compound, space group, functional, shortest interatomic distance involving Au [Å]
AuS, C2/m, r2SCAN+D3(BJ), 2.296
SrYAuS3, C2/m, PBEsol, 2.472
PdAuAl2, C2/m, r2SCAN, 2.592